First-principles data

Crystal & Symmetry & System & Functional & Remark & E_form [eV per atom] & expt. \\
\hline
tetragonal Co₂Cu₂MoNb₃ & P4mm, tetragonal & - & r2SCAN meta-GGA & - & 0.18 & - \\
rhombohedral HgPb₂Sr₄ & R3̄m, rhombohedral & - & AM05 & doubtful: it includes the strain energy of another functional's geometry & -0.56 & - \\
monoclinic RhS₅Sb₃Se₃ & Cm, monoclinic & - & DFT-LDA & doubtful: it includes the strain energy of another functional's geometry & -0.37 & - \\
orthorhombic AgMnTe₄Ti & Imma, orthorhombic & - & MACE-MPA-0 (machine-learned potential) & - & -0.39 & - \\
monoclinic ordered Hf₀.₅Zr₀.₅Ta₂MoC₃ & Pm, monoclinic & - & r2SCAN meta-GGA & - & -0.60 & - \\
trigonal Mn₄VW & P3̄m1, trigonal & - & MACE-MPA-0 (machine-learned potential) & - & -0.16 & - \\
Fe2Co2Al7 & C2/m & - & GGA-PBEsol & - & -0.40 & - \\
CdGeAs2 & Ama2 & - & r2SCAN meta-GGA & - & -0.08 & CdGeAs2 (I-42d): formation enthalpy -64.8 kJ/mol \\
cubic CoNi₅O₈ & F4̄3m, cubic & - & mBEEF & doubtful: it includes the strain energy of another functional's geometry & -1.09 & - \\
monoclinic SnTe₄W & Cm, monoclinic & - & DFT-LDA & doubtful: it includes the strain energy of another functional's geometry & 0.13 & - \\
orthorhombic Co₃Fe₃Pt₂ & Pmm2, orthorhombic & - & GGA-PBEsol & - & -0.05 & - \\
rhombohedral S₆SnTiZr & R3̄, rhombohedral & R3̄ ordering, 100% unlike pairs & SevenNet-l3i5 (machine-learned potential) & doubtful: it includes the strain energy of another functional's geometry & -1.02 & - \\
IrAlO4 & Pmmn & - & GGA-PBEsol & - & -1.76 & - \\
YTiZr6 & P-6m2 & - & SCAN+rVV10 & doubtful: it includes the strain energy of another functional's geometry & 0.08 & - \\
LaFeIrGa2 & I-4m2 & - & MACE-MPA-0 (machine-learned potential) & doubtful: it relaxed to a cell whose proportions differ from the given one's by over 8% & -0.47 & - \\
tetragonal FeIr₉V₂ & P4/mmm, tetragonal & - & GGA-PBEsol & not the ground state & -0.34 & - \\
tetragonal Ba₂S₂Te₂Zr & I4/mmm, tetragonal & - & r2SCAN meta-GGA & - & -2.04 & - \\
rhombohedral CsF₆Mn & R3̄m, rhombohedral & - & GGA-PBEsol & - & -2.35 & - \\
cubic Ag₇Rh & Fm3̄m, cubic & - & MACE-MPA-0 (machine-learned potential) & - & 0.08 & - \\
hexagonal HI₂Lu & P6₃/mmc, hexagonal & - & rev-vdW-DF2 & - & -1.36 & - \\
Hf3Te2Se & C2/m & - & DFT-LDA & doubtful: it includes the strain energy of another functional's geometry & -0.84 & - \\
Sr2AuAsO6 & C2/m & - & r2SCAN meta-GGA & - & -1.93 & - \\
TiAg8 & I4/mmm & - & r2SCAN-L & - & 0.09 & - \\
cubic ordered PbZr₀.₅Ti₀.₅O₃ & Fm3̄m, cubic & - & MACE-MPA-0+D3(BJ) (machine-learned potential) & - & -2.55 & - \\